Calculated properties

Task: estimate the rev-vdW-DF2 result for the band of the Si-O stretch of OH bonded to Si and Sn (one mode per cell) at the reacting site after the step Sn-O-H* + HfCl4 → Sn-O-HfCl3* + HCl (earlier: SnCl4 binds at O-H and loses Cl as HCl, then H2O replaces the grafted group's Cl with OH, releasing HCl (three times)) on α-cristobalite SiO2(101) surface with 4.9 single silanol groups per nm² (lateral cell size 1.6 nm²) (remark: not checked against measurements; the product may have lower forms; less sure, as it couples to atoms that were held).
Answer: surface-normal component of the infrared intensity per cell 14 km/mol